DFT results

GFN1-xTB (tight binding) gives orthorhombic ordered Sn0.5Ge0.5 (Iba2, no. 45) an energy of mixing from Sn and Ge in the Ia-3 structure of -272.1 meV/atom.